DFT results

[AM05] Sc2O3 (space group C2/m, No. 12), Cl substituting for O (4-fold site), 1/18 substitution: calculated largest eigenvalue gap in the neighborhood of the Fermi level = 3.500 eV, calculated ε(lowest unoccupied) − ε(highest occupied) = 0.000 eV [measured: undoped Sc2O3 (Ia-3): band gap 6.0 eV (approximate)]
[vdW-DF-cx] Li4SSe (space group R-3m): calculated largest eigenvalue gap in the neighborhood of the Fermi level = 2.975 eV, calculated ε(lowest unoccupied) − ε(highest occupied) = 2.975 eV